First-principles data

Calculations on the reaction Zn-O + HF → Zn-F + H-O of one molecule with one Zn-O bond in amorphous Zn2SiO4 network (for a single typical 1.95 Å bond, target Zn 4-fold coordinated by O, leaving O attached to 1 Si and 2 Zn at 109° and 135° to the bond) with transition-state theory on r2SCAN+rVV10 (remark: not checked against measurements; a learned potential made the glass; other bonds change too; includes the molecule's move from another atom, where it may react more easily; rough, as the saddle's unstable mode wasn't resolved; the attacked bond doesn't fully break; a higher saddle may lie on the way; no tunnelling or back reaction) yield a log10 of the prefactor in s⁻¹ (including the zero-point term, 25 °C) of 12.0, a log10 of the prefactor in s⁻¹ (including the zero-point term, 400 °C) of 12.3 and a log10 of the prefactor in s⁻¹ (including the zero-point term, 900 °C) of 12.4.

Calculations on the reaction Si-N + HBr → Si-Br + H-N of one molecule with one Si-N bond in amorphous Si4O5N2 (at one 1.73 Å bond picked as typical, with the attacked Si bonded to 3 O and 1 N, and the leaving N to 3 Si at angles of 111° and 117° to the bond) with transition-state theory on r2SCAN+rVV10 (remark: not checked against measurements; a learned potential made the glass; the highest of 2 saddles; the attacked bond doesn't fully break; no tunnelling or back reaction) yield a log10 of the prefactor in s⁻¹ (including the zero-point term, 25 °C) of 12.8, a log10 of the rate constant in s⁻¹ (once the molecule is beside the bond, 400 °C) of -5.6, a log10 of the rate per bond in s⁻¹ (in equilibrium with the gas at 1 bar, 400 °C) of -9.7, a log10 of the prefactor in s⁻¹ (including the zero-point term, 400 °C) of 12.3, a log10 of the rate constant in s⁻¹ (once the molecule is beside the bond, 900 °C) of 1.9 and a log10 of the rate per bond in s⁻¹ (in equilibrium with the gas at 1 bar, 900 °C) of -3.2.

With transition-state theory on r2SCAN+rVV10, we obtain for the reaction Ta-O + CH3OH → Ta-OCH3 + H-O of one molecule with one Ta-O bond in amorphous Ta2O5 network (single typical site: bond length 2.11 Å, Ta under attack with 6 O neighbors, departing O with 3 Ta neighbors and angles to the bond of 104° and 127°) (remark: not checked against measurements; a learned potential made the glass; other bonds change too; the attacked bond doesn't fully break; no tunnelling or back reaction) a log10 of the prefactor in s⁻¹ (including the zero-point term, 25 °C) of 15.2, a log10 of the prefactor in s⁻¹ (including the zero-point term, 400 °C) of 14.1 and a log10 of the prefactor in s⁻¹ (including the zero-point term, 900 °C) of 13.8.

Calculations on the reaction Hf-N + H2 → Hf-H + H-N of one molecule with one Hf-N bond in amorphous Hf2Si2O5N2 network (for one representative 2.46 Å Hf–N bond, attacked Hf coordinated by 5 O and 3 N, leaving N by 1 Si and 3 Hf, at 94°, 94° and 127° to the breaking bond) with transition-state theory on r2SCAN+rVV10 (remark: not checked against measurements; a learned potential made the glass; rough, as the saddle's unstable mode wasn't resolved; a higher saddle may lie on the way; no tunnelling or back reaction) yield a log10 of the prefactor in s⁻¹ (including the zero-point term, 25 °C) of 12.0, a log10 of the prefactor in s⁻¹ (including the zero-point term, 400 °C) of 11.9 and a log10 of the prefactor in s⁻¹ (including the zero-point term, 900 °C) of 11.8.

With transition-state theory on r2SCAN+rVV10, we obtain for the reaction Si-H + HCl → Si-Cl + H2 of one molecule with one Si-H bond in non-crystalline SiCN hydrogenated to 21 at.% H (cell formula Si46N32C26H28) (r(Si–H) = 1.49 Å, one bond selected for low ETS, attacked Si CN = 1 (H) + 3 (C), leaving H CN = 1 (Si)) (remark: not checked against measurements; the glass is a bond-switching model; no tunnelling or back reaction) a log10 of the prefactor in s⁻¹ (including the zero-point term, 25 °C) of 13.1, a log10 of the prefactor in s⁻¹ (including the zero-point term, 400 °C) of 12.9 and a log10 of the prefactor in s⁻¹ (including the zero-point term, 900 °C) of 12.9.

Calculations on the reaction Sr-O + NH3 → Sr-NH2 + H-O of one molecule with one Sr-O bond in amorphous SrTiO3 (at one 2.54 Å bond picked for a low transition state, with the attacked Sr bonded to 6 O, and the leaving O to 1 Ti and 3 Sr at angles of 98°, 109° and 133° to the bond) with transition-state theory on r2SCAN+rVV10 (remark: not checked against measurements; a learned potential made the glass; other bonds change too; the attacked bond doesn't fully break; no tunnelling or back reaction) yield a log10 of the prefactor in s⁻¹ (including the zero-point term, 25 °C) of 15.1, a log10 of the prefactor in s⁻¹ (including the zero-point term, 400 °C) of 13.9 and a log10 of the prefactor in s⁻¹ (including the zero-point term, 900 °C) of 13.5.

With transition-state theory on r2SCAN+rVV10, we obtain for the reaction Ge-Ge + CH3OH → Ge-OCH3 + H-Ge of one molecule with one Ge-Ge bond in amorphous GeSe network (at one 2.52 Å Ge–Ge bond chosen for both a low-energy transition state and a low-energy product, with the attacked Ge bonded to 3 Se and 1 Ge and the leaving Ge bonded to 2 Se and 2 Ge at 96°, 102° and 140° to the bond) (remark: not checked against measurements; a learned potential made the glass; other bonds change too; a higher saddle may lie on the way; no tunnelling or back reaction) a log10 of the prefactor in s⁻¹ (including the zero-point term, 25 °C) of 15.2, a log10 of the rate constant in s⁻¹ (once the molecule is beside the bond, 400 °C) of 4.4, a log10 of the rate per bond in s⁻¹ (in equilibrium with the gas at 1 bar, 400 °C) of -4.6, a log10 of the prefactor in s⁻¹ (including the zero-point term, 400 °C) of 13.9, a log10 of the rate constant in s⁻¹ (once the molecule is beside the bond, 900 °C) of 8.0 and a log10 of the rate per bond in s⁻¹ (in equilibrium with the gas at 1 bar, 900 °C) of -0.7.

Calculations on the reaction Si-O + HCl → Si-Cl + H-O of one molecule with one Si-O bond in densified glassy SiO2 (one site picked for a low-lying product, d(Si–O) = 1.65 Å, ∠Si–O–Si = 123°, attacked Si bound to 4 O, leaving O to 2 Si) with transition-state theory on r2SCAN+rVV10 (remark: not checked against measurements; the glass is a bond-switching model; no tunnelling or back reaction) yield a log10 of the prefactor in s⁻¹ (including the zero-point term, 25 °C) of 13.8, a log10 of the rate constant in s⁻¹ (once the molecule is beside the bond, 400 °C) of 8.6, a log10 of the rate per bond in s⁻¹ (in equilibrium with the gas at 1 bar, 400 °C) of -2.9, a log10 of the prefactor in s⁻¹ (including the zero-point term, 400 °C) of 13.2, a log10 of the rate constant in s⁻¹ (once the molecule is beside the bond, 900 °C) of 10.3 and a log10 of the rate per bond in s⁻¹ (in equilibrium with the gas at 1 bar, 900 °C) of 0.8.

Calculations on the reaction Ta-N + H2 → Ta-H + H-N of one molecule with one Ta-N bond in amorphous Ta3N5 network (reaction at one typical 2.01 Å bond, where the attacked Ta has 6 N ligands and the departing N binds 4 Ta at 87°, 94° and 152° to that bond) with transition-state theory on r2SCAN+rVV10 (remark: not checked against measurements; a learned potential made the glass; the attacked bond doesn't fully break; no tunnelling or back reaction) yield a log10 of the prefactor in s⁻¹ (including the zero-point term, 25 °C) of 12.8, a log10 of the prefactor in s⁻¹ (including the zero-point term, 400 °C) of 12.4 and a log10 of the prefactor in s⁻¹ (including the zero-point term, 900 °C) of 12.1.

Calculations on the reaction Si-O + H2 → Si-H + H-O of one molecule with one Si-O bond in a-SiOₓ (x = 1.75, Si40O70 model) (one bond picked for low TS energy, r = 1.65 Å, attacked Si coordination: 2 O + 2 Si, leaving O coordination: 2 Si, angle at leaving atom: 146°) with transition-state theory on r2SCAN+rVV10 (remark: not checked against measurements; the glass is a bond-switching model; no tunnelling or back reaction) yield a log10 of the prefactor in s⁻¹ (including the zero-point term, 25 °C) of 10.0, a log10 of the rate constant in s⁻¹ (once the molecule is beside the bond, 400 °C) of -4.4, a log10 of the rate per bond in s⁻¹ (in equilibrium with the gas at 1 bar, 400 °C) of -7.3, a log10 of the prefactor in s⁻¹ (including the zero-point term, 400 °C) of 9.8, a log10 of the rate constant in s⁻¹ (once the molecule is beside the bond, 900 °C) of 1.5 and a log10 of the rate per bond in s⁻¹ (in equilibrium with the gas at 1 bar, 900 °C) of -1.3.

Calculations on the reaction Si-O + NH3 → Si-NH2 + H-O of one molecule with one Si-O bond in amorphous ZrSiO4 (at one 1.64 Å bond picked as typical, with the attacked Si bonded to 4 O, and the leaving O to 1 Si and 2 Zr at angles of 113° and 132° to the bond) with transition-state theory on r2SCAN+rVV10 (remark: not checked against measurements; a learned potential made the glass; other bonds change too; includes the molecule's move from another atom, where it may react more easily; rough, as the saddle's unstable mode wasn't resolved; no tunnelling or back reaction) yield a log10 of the prefactor in s⁻¹ (including the zero-point term, 25 °C) of 13.3, a log10 of the prefactor in s⁻¹ (including the zero-point term, 400 °C) of 12.6 and a log10 of the prefactor in s⁻¹ (including the zero-point term, 900 °C) of 12.3.

With transition-state theory on r2SCAN+rVV10, we obtain for the reaction Ge-S + H2S → Ge-SH + H-S of one molecule with one Ge-S bond in amorphous GeS2 network (single reaction site picked for a low TS: breaking bond 2.15 Å, first shell of attacked Ge 3 S, first shell of leaving S 2 Ge, angle at leaving atom 105°) (remark: not checked against measurements; a learned potential made the glass; the attacked bond doesn't fully break; no tunnelling or back reaction) a log10 of the prefactor in s⁻¹ (including the zero-point term, 25 °C) of 14.1, a log10 of the rate constant in s⁻¹ (once the molecule is beside the bond, 400 °C) of 7.3, a log10 of the rate per bond in s⁻¹ (in equilibrium with the gas at 1 bar, 400 °C) of 6.7, a log10 of the prefactor in s⁻¹ (including the zero-point term, 400 °C) of 13.4, a log10 of the rate constant in s⁻¹ (once the molecule is beside the bond, 900 °C) of 9.7 and a log10 of the rate per bond in s⁻¹ (in equilibrium with the gas at 1 bar, 900 °C) of 6.1.

With transition-state theory on r2SCAN+rVV10, we obtain for the reaction Si-O + H2O → Si-OH + H-O of one molecule with one Si-O bond in amorphous TiSi2O6 (at one 1.66 Å bond picked for a low transition state, with the attacked Si bonded to 4 O, and the leaving O to 1 Si and 1 Ti at an angle of 142° to the bond) (remark: not checked against measurements; a learned potential made the glass; other bonds change too; rough, as the saddle's unstable mode wasn't resolved; no tunnelling or back reaction) a log10 of the prefactor in s⁻¹ (including the zero-point term, 25 °C) of 13.6, a log10 of the prefactor in s⁻¹ (including the zero-point term, 400 °C) of 13.2 and a log10 of the prefactor in s⁻¹ (including the zero-point term, 900 °C) of 13.0.

Calculations on the reaction La-O + H2 → La-H + H-O of one molecule with one La-O bond in amorphous LaAlO3 (at one 2.4 Å bond picked for a low transition state, with the attacked La bonded to 7 O, and the leaving O to 1 Al and 2 La at angles of 102° and 125° to the bond) with transition-state theory on r2SCAN+rVV10 (remark: not checked against measurements; a learned potential made the glass; rough, as the saddle's unstable mode wasn't resolved; no tunnelling or back reaction) yield a log10 of the prefactor in s⁻¹ (including the zero-point term, 25 °C) of 13.0, a log10 of the prefactor in s⁻¹ (including the zero-point term, 400 °C) of 12.8 and a log10 of the prefactor in s⁻¹ (including the zero-point term, 900 °C) of 12.6.

Calculations on the reaction Nb-O + HBr → Nb-Br + H-O of one molecule with one Nb-O bond in amorphous Nb2O5 network (one representative site, d(Nb–O) = 1.94 Å, ∠Nb–O–Nb = 166°, attacked Nb bound to 7 O, leaving O to 2 Nb) with transition-state theory on r2SCAN+rVV10 (remark: not checked against measurements; a learned potential made the glass; the attacked bond doesn't fully break; no tunnelling or back reaction) yield a log10 of the prefactor in s⁻¹ (including the zero-point term, 25 °C) of 13.2, a log10 of the prefactor in s⁻¹ (including the zero-point term, 400 °C) of 13.1 and a log10 of the prefactor in s⁻¹ (including the zero-point term, 900 °C) of 13.1.

Calculations on the reaction Ti-O + CH3OH → Ti-OCH3 + H-O of one molecule with one Ti-O bond in amorphous TiO2 network (single typical site: bond length 1.96 Å, Ti under attack with 6 O neighbors, departing O with 3 Ti neighbors and angles to the bond of 99° and 102°) with transition-state theory on r2SCAN+rVV10 (remark: not checked against measurements; a learned potential made the glass; other bonds change too; includes the molecule's move from another atom, where it may react more easily; rough, as the saddle's unstable mode wasn't resolved; the attacked bond doesn't fully break; no tunnelling or back reaction) yield a log10 of the prefactor in s⁻¹ (including the zero-point term, 25 °C) of 12.8, a log10 of the prefactor in s⁻¹ (including the zero-point term, 400 °C) of 12.4 and a log10 of the prefactor in s⁻¹ (including the zero-point term, 900 °C) of 12.3.